amorphous SiO2 slab terminated with OH at an areal density of 4.1 nm⁻², etch step (*O)3SiF + PF3(g) → (*O)2SiF2 + *OPF2 (PF3 breaking the Si-O back bond), reacting Si: initial d(Si-F) = 1.58 Å, d(Si-O) = 1.60, 1.61, 1.63 Å, 1.63 Å bond broken, 1.45 nm² supercell by r²SCAN+rVV10 (remark: one patch of a glass that a learned potential made; one site of one small amorphous model; the reference surface relaxed to a lower form; the surface is metastable, as it has a lower form) => final-state length of the newly formed Si–F bond 1.58 Å, final-state length of the newly formed O–P bond 1.61 Å
Si(100)-(2×1), with one F on each dimer atom, etch step (*Si)SiF3 + F2(g) → *SiF + SiF4(g) (F2 breaking the last Si-Si back bond; once the site has reacted with 2 F2; Ge in place of one of the site's Si neighbours), 1.18 nm² cell by r²SCAN+rVV10 => product-state length of the new Si-F bond 1.61 Å